Calculated properties

Crystal  Case  Theory  Remark  ε(−1/−3) − Ev [eV]  Ec − ε(−1/−3) [eV]
rhombohedral perovskite LaAlO₃  Pd substituting for Al (Pd_Al)  DD-RSH-CAM  less sure for a partly filled d or f shell; r2SCAN misplaces the host's 4f levels; the host's gap may be too wide  5.19  1.23